Simulation summary

| compound | symmetry | system | method | remark | result |
|---|---|---|---|---|---|
| Ag4Bi4CaPb3 | Cm, No. 8 | - | r2SCAN meta-GGA | doubtful: it includes the strain energy of another functional's geometry | energy of mixing from CaAgBi and PbAgBi in the P63mc structure 16.14 meV/atom |
| BiLaO4 | P21/c, No. 14 | Ge substituting for Bi (Ge_Bi), substituted fraction x = 1/4 | HSE06 hybrid DFT | doubtful | computed widest gap near the Fermi level 2.283 eV |